r²SCAN predicts that the 24 Zn atoms in amorphous form of InGaZnO₄ (quenched sample no. 5, free of defects) (remark: not checked against measurements; a learned potential made the glass) has an initial-state Zn 1s core-level shift (CLS) from the mean binding energy of all Zn sites, averaged over the 13 with 4 O nearest neighbours of 0.04 eV and an initial-state Zn 1s core-level shift (CLS) from the mean binding energy of all Zn sites, averaged over the 10 with 5 O nearest neighbours of -0.03 eV.
r²SCAN gives the 48 Zn atoms in a-Ga-Zn-O (cation ratio Ga:Zn = 1:2) (quenched sample no. 2, free of defects) (remark: not checked against measurements; a learned potential made the glass) an initial-state Zn 1s core-level shift (CLS) from the mean binding energy of all Zn sites, averaged over the 43 with 4 O nearest neighbours of 0.02 eV and an initial-state Zn 1s core-level shift (CLS) from the mean binding energy of all Zn sites, averaged over the 5 with 5 O nearest neighbours of -0.14 eV.
r²SCAN gives the 42 Zn atoms in amorphous 1:3:6 indium-gallium-zinc oxide (quenched sample no. 1, free of defects) (remark: not checked against measurements; a learned potential made the glass) an initial-state Zn 1s core-level shift (CLS) from the mean binding energy of all Zn sites, averaged over the 30 with 4 O nearest neighbours of -0.01 eV and an initial-state Zn 1s core-level shift (CLS) from the mean binding energy of all Zn sites, averaged over the 10 with 5 O nearest neighbours of -0.08 eV.
r²SCAN predicts that the 14 Zn atoms in amorphous 3:1:1 indium-gallium-zinc oxide (quenched sample no. 4, free of defects) (remark: not checked against measurements; a learned potential made the glass) has an initial-state Zn 1s core-level shift (CLS) from the mean binding energy of all Zn sites, averaged over the 10 with 4 O nearest neighbours of 0.04 eV and an initial-state Zn 1s core-level shift (CLS) from the mean binding energy of all Zn sites, averaged over the 4 with 5 O nearest neighbours of -0.10 eV.
r²SCAN predicts that the 54 Zn atoms in a-In-Zn-O (cation ratio In:Zn = 1:3) (quenched sample no. 3, free of defects) (remark: not checked against measurements; a learned potential made the glass) has an initial-state Zn 1s core-level shift (CLS) from the mean binding energy of all Zn sites, averaged over the 41 with 4 O nearest neighbours of -0.01 eV and an initial-state Zn 1s core-level shift (CLS) from the mean binding energy of all Zn sites, averaged over the 11 with 5 O nearest neighbours of -0.11 eV.